Compound & Case & Method & Remark & Result \\
\hline
bare ruthenium(0001) & reaction Hf(MeCp)2Me2 → Hf(MeCp)Me2* + MeCp* (Hf(MeCp)2Me2 = dimethylbis(methylcyclopentadienyl)hafnium) at a full inhibitor layer of aniline (bound by aniline → C6H6N* + ½ H2; 1.9 per nm²), less one molecule per cell,, 1.57 nm² cell & rev-vdW-DF2//r²SCAN+rVV10 & not checked against measurements; from a constrained structure, not a true saddle; other bonds change too & transition-state energy (relative to the separated reactants) -1.47 eV; shift of the transition-state energy by the inhibitor (inhibited less uninhibited surface, each at its best site) 0.89 eV \\
bare tungsten(110) & reaction MoF6 → MoF5* + F* at a full inhibitor layer of butanethiol (bound by BuSH → C4H9S* + ½ H2; 6.1 per nm²), less one molecule per cell,, 1.48 nm² cell & rev-vdW-DF2//r²SCAN+rVV10 & not checked against measurements; an unconfirmed saddle; the inhibitors move aside, over an unknown barrier; the reference layer relaxed to a lower form & transition-state energy (relative to the separated reactants) -2.62 eV; activation barrier (from the adsorbed state) -0.05 eV; shift of the transition-state energy by the inhibitor (inhibited less uninhibited surface, each at its best site) -0.01 eV \\
bare copper(111) & reaction Co(CO)3(NO) → Co(CO)3* + NO* at a full inhibitor layer of butanethiol (bound by BuSH → C4H9S* + ½ H2; 6.1 per nm²), 1.48 nm² cell & r²SCAN+rVV10 & not checked against measurements; from a constrained structure, not a true saddle; the inhibitors move aside, over an unknown barrier & transition-state energy (relative to the separated reactants) 2.77 eV; activation barrier (from the adsorbed state) 3.09 eV; shift of the transition-state energy by the inhibitor (inhibited less uninhibited surface, each at its best site) 3.53 eV \\
uncovered WC(0001) terminated by W & reaction Ru(tmm)(CO)3 → Ru(tmm)(CO)2* + CO* (Ru(tmm)(CO)3 = tricarbonyl(trimethylenemethane)ruthenium), 0.88 nm² cell & rev-vdW-DF2//r²SCAN+rVV10 & r2SCAN+rVV10 missed its lab check on barriers; a lower path may exist & transition-state energy (relative to the separated reactants) -5.48 eV \\
a-HfO$_{2}$ slab with 6.7 surface OH per nm² & reaction O-H* + HfCl4 → O-HfCl3* + HCl at a full inhibitor layer of imidazole (bound by imidazole + OH* → C3H3N2* + H2O; 3.3 per nm²), 1.19 nm² cell & r²SCAN+rVV10 & not checked against measurements; an unconfirmed saddle; one patch of a glass that a learned potential made & transition-state energy (relative to the separated reactants) -1.02 eV; activation barrier (from the adsorbed state) 1.12 eV; shift of the transition-state energy by the inhibitor (inhibited less uninhibited surface, each at its best site) 0.63 eV \\
clean (100)-oriented TiN surface & reaction TiBr4 → TiBr3* + Br* at a full inhibitor layer of butanethiol (bound by BuSH → C4H9S* + ½ H2; 5.6 per nm²), less one molecule per cell,, 1.78 nm² cell & rev-vdW-DF2//r²SCAN+rVV10 & not checked against measurements; an unconfirmed saddle; the inhibitors move aside, over an unknown barrier; the reference layer relaxed to a lower form & transition-state energy (relative to the separated reactants) 0.75 eV; activation barrier (from the adsorbed state) 1.17 eV; shift of the transition-state energy by the inhibitor (inhibited less uninhibited surface, each at its best site) 3.54 eV \\
amorphous MoO3 with 4.1 OH per nm² (a model of molybdenum's native oxide) & reaction [C2H5O]* + HfCl4 → Cl* + [C2H5O]HfCl3 at a full inhibitor layer of ethanol (bound by EtOH + OH* → C2H5O* + H2O; 3.4 per nm²), 1.46 nm² cell & HSE06-D3(BJ)//r²SCAN+rVV10 & not checked against measurements; from a constrained structure, not a true saddle; one patch of a glass that a learned potential made & transition-state energy (relative to the separated reactants) -0.65 eV; activation barrier (from the adsorbed state) 1.01 eV \\
amorphous SiO2 with 4.1 OH per nm² & reaction O-[C6H15Si]* + HfCl4 → O-HfCl3* + [C6H15Si]Cl at a full inhibitor layer of (tert-butyl)(dimethylamino)dimethylsilane (bound by SiMe2(tBu)(NMe2) + H* → SiC6H15* + C2H7N; 2.1 per nm²), 1.45 nm² cell & optB88-vdW//r²SCAN+rVV10 & not checked against measurements; one patch of a glass that a learned potential made; the slab has a lower form & transition-state energy (relative to the separated reactants) 1.52 eV; activation barrier (from the adsorbed state) 2.38 eV; reaction energy (from the separated reactants to the adsorbed products) -0.18 eV; reaction energy (from the separated reactants to the separated products) 0.13 eV \\
bare Mo(110) & reaction MoCl5 → MoCl4* + Cl* at a full inhibitor layer of FC6H4NH2 (bound by FC6H4NH2 → C6H5NF* + ½ H2; 2.6 per nm²), 1.54 nm² cell & rev-vdW-DF2//r²SCAN+rVV10 & not checked against measurements; from a constrained structure, not a true saddle; the inhibitors move aside, over an unknown barrier & transition-state energy (relative to the separated reactants) -1.88 eV \\
a-Al$_{2}$O$_{3}$ slab with 7.2 surface OH per nm² & reaction O-H* + MoCl5 → O-MoCl4* + HCl at a full inhibitor layer of pinacolborane (bound by HBpin + H* → BC6H12O2* + H2; 2.7 per nm²), less one molecule per cell,, 1.11 nm² cell & r²SCAN+rVV10 & not checked against measurements; one patch of a glass that a learned potential made; the slab has a lower form & transition-state energy (relative to the separated reactants) -0.29 eV; activation barrier (from the adsorbed state) 1.11 eV; shift of the transition-state energy by the inhibitor (inhibited less uninhibited surface, each at its best site) 1.02 eV; reaction energy (from the separated reactants to the adsorbed products) -1.13 eV; reaction energy (from the separated reactants to the separated products) -1.35 eV \\